DFT results

Q: What does hybrid DFT (HSE06) give for UCuAs2 in P4/nmm?
A: The calculated VBM–CBM gap is 0.0 eV.

Q: What does MS0 give for MgHg2SeTe2(010) in Cm (6.8-Å-thick slab)?
A: The calculated minimum vertical band gap is 1.491 eV.

Task: estimate the hybrid DFT (HSE06) result for a neutral Co vacancy in CdCoC2O6 in R-3 (40-atom cell, from the pure elements) (remark: doubtful: it includes the strain energy of another functional's geometry).
Answer: defect formation energy 6.5 eV

Q: What does DFT (LDA) give for titanium replacing indium in wolframite-type indium vanadate (1 of 4 replaced) (remark: doubtful: it includes the strain energy of another functional's geometry)?
A: The energy of substitution is -4.0 eV.

Task: estimate the DFT-PBEsol result for Li4IrO4 in I4/m (remark: not the ground state).
Answer: G_VRH 23.22 GPa, VRH Young's modulus 61.28 GPa, elastic tensor component C11 68.26 GPa, elastic tensor component C12 37.34 GPa, elastic tensor component C13 63.18 GPa and elastic tensor component C33 107.4 GPa

Task: estimate the hybrid DFT (HSE06) result for a (11-20) film of Ca2LaAg2Ge2 (about 11 Å thick (on the ordered crystal's own axes), with Au for the outermost Ag).
Answer: average DOS within approximately ±0.2 eV of the Fermi level 0.400 states/eV per atom

Task: estimate the DFT-PBEsol result for the scandium indium gallium nitride ScIn2Ga2N5 in Cm.
Answer: bulk modulus B0 155 GPa

Q: What does PET-OMat-S (machine-learned potential) give for Ag substituting for Mg in SrMg4Y3 in P4/mmm (1 in 16)?
A: The energy of substitution is -0.4 eV.